Computed values

Task: estimate the PBE0-D3(BJ)//ωB97X-D3(BJ) result for the gas-phase dissociation AlOCl2 → AlOCl + Cl (remark: not checked against measurements).
Answer: BDE at 0 K 3.37 eV

Task: estimate the B2GP-PLYP-D3(BJ)//ωB97X-D3(BJ) result for the unimolecular gas-phase decomposition of C₅F₁₀O to (CF₃)₂CFCO + CF₃ (parent molecule: perfluoro(3-methyl-2-butanone)) (remark: not checked against measurements).
Answer: BDE at 0 K 3.32 eV

Q: What does r2SCAN-D4//ωB97X-D3(BJ) give for the gas-phase dissociation Ni(vtms)(CO)2 → Ni(CO)2 + SiMe3(vinyl) (vtms: vinyltrimethylsilane) (remark: not checked against measurements)?
A: The BDE at 0 K is 1.77 eV.

Task: estimate the CCSD(T)//ωB97X-D3(BJ) result for O atom loss from gaseous SiO(OH) to form Si(OH) (remark: not checked against measurements).
Answer: BDE at 0 K 5.65 eV

Q: What does PBE0-D3(BJ)//ωB97X-D3(BJ) give for the gas-phase dissociation TiCpMe3 → TiMe3 + Cp (remark: not checked against measurements)?
A: The BDE at 0 K is 3.66 eV.

Task: estimate the PBE0-D3(BJ)//ωB97X-D3(BJ) result for the gas-phase dissociation GaMe2(iBu) → GaMe(iBu) + CH3 (remark: not checked against measurements).
Answer: BDE at 0 K 3.11 eV

Task: estimate the CCSD(T)//ωB97X-D3(BJ) result for the gas-phase dissociation RhMeF → RhF + CH3 (remark: not checked against measurements).
Answer: BDE at 0 K 2.25 eV

Q: What does PBE0-D3(BJ)//ωB97X-D3(BJ) give for Cl atom loss from gaseous SeCl₄ to form SeCl₃ (remark: not checked against measurements)?
A: The BDE at 0 K is 1.87 eV.

Q: What does CCSD(T)//ωB97X-D3(BJ) give for the gas-phase dissociation InCl(OiPr) → InCl + OiPr (remark: not checked against measurements)?
A: The BDE at 0 K is 1.17 eV.

Task: estimate the r2SCAN-D4//ωB97X-D3(BJ) result for the unimolecular gas-phase decomposition of PH(OH) to PH + OH (remark: not checked against measurements).
Answer: BDE at 0 K 3.72 eV

Q: What does PBE0-D3(BJ)//ωB97X-D3(BJ) give for the gas-phase dissociation WF5(NHMe) → WF4(NHMe) + F (remark: not checked against measurements)?
A: The BDE at 0 K is 4.34 eV.

Task: estimate the ωB97M-V//ωB97X-D3(BJ) result for the gas-phase dissociation Ru(allyl)I → RuI + allyl (remark: not checked against measurements).
Answer: BDE at 0 K 2.94 eV

Task: estimate the PBE0-D3(BJ)//ωB97X-D3(BJ) result for the gas-phase dissociation SbHBr2 → SbHBr + Br (remark: not checked against measurements).
Answer: BDE at 0 K 2.75 eV

Q: What does r2SCAN-D4//ωB97X-D3(BJ) give for the gas-phase dissociation GeMeCl3 → GeCl3 + CH3 (remark: not checked against measurements)?
A: The BDE at 0 K is 3.06 eV.

Q: What does ωB97M-V//ωB97X-D3(BJ) give for the gas-phase dissociation TiCl3(OtBu) → TiCl3 + OtBu (remark: not checked against measurements)?
A: The BDE at 0 K is 4.03 eV.

Task: estimate the r2SCAN-D4//ωB97X-D3(BJ) result for the unimolecular gas-phase decomposition of Mo(CO)(NH₃) to Mo(CO) + NH₃ (remark: not checked against measurements).
Answer: BDE at 0 K 1.14 eV

Q: What does PBE0-D3(BJ)//ωB97X-D3(BJ) give for the gas-phase dissociation CrO2H2 → Cr(O)H2 + O (remark: not checked against measurements; the double hybrid and the other functionals disagree)?
A: The BDE at 0 K is 4.46 eV.

Task: estimate the ωB97M-V//ωB97X-D3(BJ) result for Cl atom loss from gaseous IrOCl₂ to form IrOCl (remark: not checked against measurements).
Answer: BDE at 0 K 2.98 eV

Q: What does r2SCAN-D4//ωB97X-D3(BJ) give for H atom loss from gaseous BH₂I to form BHI (remark: not checked against measurements)?
A: The BDE at 0 K is 4.19 eV.

Task: estimate the PBE0-D3(BJ)//ωB97X-D3(BJ) result for the gas-phase dissociation GaMeI2 → GaI2 + CH3 (remark: not checked against measurements).
Answer: BDE at 0 K 2.87 eV

Q: What does B2GP-PLYP-D3(BJ)//ωB97X-D3(BJ) give for the gas-phase dissociation ZnMe(vinyl) → Zn(vinyl) + CH3 (remark: not checked against measurements)?
A: The BDE at 0 K is 3.12 eV.

Task: estimate the PBE0-D3(BJ)//ωB97X-D3(BJ) result for the Fe–F bond in gas-phase FeF (remark: not checked against measurements; a ground state's spin is unsure).
Answer: BDE at 0 K 4.76 eV

Task: estimate the ωB97M-V//ωB97X-D3(BJ) result for the gas-phase dissociation Ru(PMe3) → Ru + PMe3 (remark: not checked against measurements; an atom's spin-orbit lowering may be too small).
Answer: BDE at 0 K 1.61 eV

Task: estimate the ωB97M-V//ωB97X-D3(BJ) result for the gas-phase dissociation SnMeCl → SnMe + Cl (remark: not checked against measurements).
Answer: BDE at 0 K 3.99 eV